Calculated properties

According to r²SCAN with HSE06's edges, rock-salt ThC [Fm-3m] (partner: SrTiO3(001)) has an n-type Schottky barrier height on SrTiO$_3$(001) (r2SCAN with HSE06 band edges) of 0.56 eV and a p-type Schottky barrier height on SrTiO$_3$(001) (r2SCAN with HSE06 band edges) of 2.78 eV.